C_O-Sn_Hf in monoclinic HfO₂ (O site in a shell of 3 Hf, mean radius 2.08 Å, charge states +3 and +2 with net moments of 1 μB and 0 μB respectively) was studied in DD-r2SCAN (remark: it has rearranged away from the named sites; one charge is never the lowest (negative U); the host also self-traps holes; such values missed their lab check), where its vertical emission energy if radiative (hole capture at charge +2) equals 1.35 eV and its vertical photoionization energy (hole release from charge +3) equals 4.09 eV. N_O in anatase O₂Ti (I4₁/amd, tetragonal) (spin magnetic moments of 0 and 1 μB in charge states +7 and +6, respectively) was studied in DD-r2SCAN (remark: it has rearranged away from the named sites; the same atoms are lower as another defect; one charge is never the lowest (negative U); an unsure charge correction; such values missed their lab check), where its vertical emission energy if radiative (electron capture at charge +7) equals 0.29 eV and its vertical photoionization energy (electron release from charge +6) equals 3.94 eV. Cu_Si in zinc-blende CSi (spin magnetic moments of 3 and 2 μB in charge states 0 and -1, respectively) was studied in DD-r2SCAN (remark: the spin is unsure; such values missed their lab check), where its vertical emission energy if radiative (electron capture at charge 0) equals 0.81 eV, its vertical photoionization energy (electron release from charge -1) equals 1.35 eV, its vertical emission energy if radiative (hole capture at charge -1) equals 1.25 eV and its vertical photoionization energy (hole release from charge 0) equals 1.79 eV. B_Si-Ge_Si in alpha-quartz O₂Si (P3₂21, trigonal) (net spin moment: 2 μB for charge +1, 1 μB for charge 0, metastable defect configuration for charge 0) was studied in DFT (r2SCAN) (remark: one charge would lose its carrier to a band; such energies were too low in their lab check), where its vertical emission energy if radiative (electron capture at charge +1) equals 6.14 eV and its vertical photoionization energy (hole release from charge +1) equals 0.46 eV. Li_Al in wurtzite AlN (spin magnetic moments of 1 and 0 μB in charge states -1 and -2, respectively) was studied in DD-r2SCAN (remark: such values missed their lab check), where its vertical emission energy if radiative (electron capture at charge -1) equals 3.34 eV, its vertical photoionization energy (electron release from charge -2) equals 5.16 eV, its vertical emission energy if radiative (hole capture at charge -2) equals 1.49 eV and its vertical photoionization energy (hole release from charge -1) equals 3.31 eV. C_O-Hᵢ in alpha-Al₂O₃ (spin magnetic moments of 1 and 0 μB in charge states 0 and -1, respectively) was studied in DD-r2SCAN (remark: such values missed their lab check), where its vertical emission energy if radiative (electron capture at charge 0) equals 3.60 eV, its vertical photoionization energy (electron release from charge -1) equals 6.95 eV, its vertical emission energy if radiative (hole capture at charge -1) equals 3.20 eV and its vertical photoionization energy (hole release from charge 0) equals 6.54 eV. Within HISS, Ca_Ga-V_O in monoclinic Ga₂O₃ (CN(Ga site) = 4 O at 1.84 Å on average, CN(O site) = 3 Ga at 1.91 Å on average, total moment 1 μ_B in the +2 charge state and 0 μ_B in the +1 charge state, using the metastable structure of the +1 charge state) (remark: such values missed their lab check) is found to have a vertical emission energy if radiative (electron capture at charge +2) of 2.70 eV. Within DD-r2SCAN, Al on Si's site next to Al on Si's site in diamond cubic Si (Fd-3m) (net spin 0 μB at charge 0 and 1 μB at charge -1) (remark: such values missed their lab check) is found to have a vertical emission energy if radiative (electron capture at charge 0) of 0.50 eV, a vertical photoionization energy (electron release from charge -1) of 0.91 eV, a vertical emission energy if radiative (hole capture at charge -1) of 0.24 eV and a vertical photoionization energy (hole release from charge 0) of 0.65 eV. As_O in m-O₂Zr (O site, CN = 3 (Zr), d_avg = 2.09 Å, M = 0 μB (q = +5), 1 μB (q = +4), metastable at q = +4) was studied in DD-r2SCAN (remark: it has rearranged away from the named sites; one charge is never the lowest (negative U); the host also self-traps holes; such values missed their lab check), where its vertical emission energy if radiative (hole capture at charge +4) equals 2.27 eV and its vertical photoionization energy (hole release from charge +5) equals 4.37 eV.